[hybrid DFT (HSE06)] Ga3BP4 in P-4m2, Hg atom occupying a Ga lattice site (site 2 of 2), 1 of 12 replaced (remark: doubtful): theoretical maximum gap around the Fermi energy = 0.651 eV, total spin moment per cell = 1 Bohr magnetons
[hybrid DFT (HSE06)] AlCl3 (aluminium chloride), Pb atom occupying an Al lattice site in a sheet, 1 of 8 replaced: theoretical maximum gap around the Fermi energy = 4.596 eV, theoretical electronic gap between occupied and empty levels = 0.899 eV, total spin moment per cell = 1 Bohr magnetons, maximum local spin moment = 0.259 Bohr magnetons
[BEEF-vdW] Mg2Si (magnesium silicide) in Fm-3m, Zr atom occupying a Mg lattice site, Zr doping level: 6.25% (remark: doubtful: the moment doesn't fit the electron count, so bands are partly filled on this k-mesh): theoretical maximum gap around the Fermi energy = 0.313 eV, theoretical electronic gap between occupied and empty levels = 0.000 eV [measured: undoped Mg2Si (antifluorite, Fm-3m): band gap 0.77 eV (0 K)]
[r2SCAN0] MgPb3S4 in R-3m, neutral S vacancy (next to 6 Pb), 32-atom supercell: theoretical maximum gap around the Fermi energy = 1.446 eV, theoretical electronic gap between occupied and empty levels = 1.446 eV
[B1WC] PbCo2F6 in P-31m, neutral Pb interstitial, 27-atom cell (remark: doubtful: the result may owe much to the strain of another method's geometry): theoretical maximum gap around the Fermi energy = 1.833 eV, theoretical electronic gap between occupied and empty levels = 0.991 eV
[hybrid DFT (HSE06)] Sb2S3, sheet: theoretical maximum gap around the Fermi energy = 1.599 eV, theoretical electronic gap between occupied and empty levels = 1.599 eV
[SOGGA] HfPt3Se8, 2D sheet: theoretical maximum gap around the Fermi energy = 0.629 eV, theoretical electronic gap between occupied and empty levels = 0.629 eV
[TM] InSiS3 in P-31m, Sb atom occupying a Si lattice site, 1 of 6 replaced (remark: doubtful: the moment doesn't fit the electron count, so bands are partly filled on this k-mesh): theoretical maximum gap around the Fermi energy = 0.650 eV, theoretical electronic gap between occupied and empty levels = 0.000 eV